{"compound": "BH2OC(CH3)(CHC(CH3)(O))* → BHOC(CH3)(CHC(CH3)(O))* + H* on Co(0001)", "method": "optB88-vdW//rev-vdW-DF2", "remark": "the same calculation in rev-vdW-DF2 missed its lab check", "activation barrier from the adsorbed reactant [eV]": 0.21, "energy of the transition state relative to the gas-phase reactant [eV]": -1.26}
{"compound": "CH3CH/Mo(111) adsorption system", "method": "rev-vdW-DF2", "shortest bond from adsorbate C to surface Mo [Å]": 2.14, "longest C-H bond length within the adsorbate [Å]": 1.11, "C-C bond length within the adsorbate [Å]": 1.53}
{"compound": "bare Ru(0001)", "system": "ordered monolayer of the carboxylic acid C12H24O3 (R-COOH → RCOO* + ½ H2, R = 11-hydroxyundecyl), 5.29 molecules per nm², 1 per cell", "method": "rev-vdW-DF2", "remark": "this kind of calculation missed its lab check; such changes were mostly too negative", "change in work function on coating [eV]": -2.26}
{"compound": "wurtzite InN", "space_group": "P63mc", "system": "interstitial H, charge +1, no free-carrier scattering, 1e20 defects/cm³, averaged over directions", "method": "PBEsol (partly with r2SCAN force constants) + T-matrix and Boltzmann transport", "remark": "the same calculation in r2SCAN missed its lab check on dopants that give free carriers; the defect's scattering is probably a little low; from a small supercell, whose images affect the defect strongly; the host's gap nearly or wholly closes in this functional; rough, as an atom is too loosely held to be harmonic", "lattice thermal conductivity at 200 K [W/(m K)]": 84.9, "lattice thermal conductivity at 400 K [W/(m K)]": 46.7, "lattice thermal conductivity at 600 K [W/(m K)]": 32.2}
{"compound": "LiTaO3 (lithium tantalate)", "space_group": "R3c", "system": "LiNbO3-type phase, stretched in the [2-1-10] direction under uniaxial stress conditions", "method": "RPBE", "true tensile stress (at 7.5% tensile strain) [GPa]": 7.52, "true tensile stress (at 10% tensile strain) [GPa]": 7.44, "true tensile stress (at 12.5% tensile strain) [GPa]": 7.20}
{"compound": "In-Ga-Zn oxide (amorphous, 2:3:1 metal atomic ratio)", "system": "O atom (bonded to 1 In, 1 Ga and 1 Zn; 3.53 Å from the defect) at an O vacancy holding two H (charge +2; as one H on metal and a hydroxyl; the missing O was bonded to 2 In, 1 Ga and 1 Zn; nearest metals Ga at 1.8 Å, In at 2.2 Å, Zn at 2.5 Å, In at 2.5 Å and In at 3.6 Å)", "method": "LAK on r2SCAN geometries", "remark": "such values missed their lab check; a learned potential made the glass", "quadrupole coupling C_Q of ¹⁷O [MHz]": 4.91}
{"compound": "amorphous In-Ga-Zn oxide (In:Ga:Zn = 1:4:1)", "system": "O atom (bonded to 3 Ga; to 3 Ga and 1 Zn without the defect; 3.98 Å from the defect) at an O vacancy holding one H (charge -1; as H on metal; the missing O was bonded to 3 Ga; nearest metals Ga at 1.8 Å, Ga at 2.0 Å, Ga at 2.3 Å, In at 2.8 Å and Ga at 2.9 Å)", "method": "LAK on r2SCAN geometries", "remark": "such values missed their lab check; a learned potential made the glass; metals trap two of the electrons, and in HSE06 such forms are almost never as stable as charge +1; includes a lasting rearrangement of the glass", "quadrupole coupling C_Q of ¹⁷O [MHz]": 3.07}
{"compound": "polar orthorhombic (Pca21) HfO2 with Ba on 3.12% of the cation sites and compensating vacancies on 1.56% of the O sites", "system": "(111) film at -2% biaxial strain, one quasi-random Hf31BaO63 cell, uniform polarization reversal with oxygen crossing the cation planes, through Pbcm", "method": "LDA", "remark": "not checked against measurements", "switching barrier [meV per formula unit]": 134.9, "energy of the reversed state relative to the start, with the dopants left in place [meV per formula unit]": -5.9, "spontaneous polarization (half the charge switched along c) [μC/cm²]": 62.2}
{"compound": "gas-phase reaction IrBr4 → IrBr3 + Br", "method": "ωB97M(2)//PBE0-D3(BJ)", "remark": "not checked against measurements; a ground state's spin is unsure", "bond dissociation enthalpy at 298 K [kJ/mol]": 188.4}
{"compound": "the first intermediate in the aqueous cleavage of the W-O bond of WO2(OH)-OWO2OH (a cluster model of WO3) by acetic acid", "system": "3 further explicit waters, etchant at 1 mol/L, a path on which the metal first binds the new group; at this point: with the bond whole and a new group other than water on the metal", "method": "B3LYP-D4/C-PCM", "W-O distance (bond to the leaving group) [Å]": 1.982}
{"compound": "gas-phase dissociative ionization e⁻ + InMe2(SiCl3) → InMe2⁺ + SiCl3 + 2 e⁻", "method": "ωB97M-V//ωB97X-D3(BJ)", "remark": "not checked against measurements", "thermochemical threshold energy at 0 K [eV]": 8.69}
{"compound": "the gas-phase dissociation Ru(CO)4(PMe3) → Ru(CO)3(PMe3) + CO", "method": "B2GP-PLYP-D3(BJ)//ωB97X-D3(BJ)", "remark": "not checked against measurements", "bond dissociation energy at 0 K [eV]": 1.59}